Computed values

crystal, space group, system, theory, density of states within about 0.4 eV of the Fermi energy [states/eV per atom]
Sn3Si4C5Ge2, Cm, at 3 GPa, r2SCAN, 0.146
ZrMo5N6, C2/m, -, PBEsol, 0.387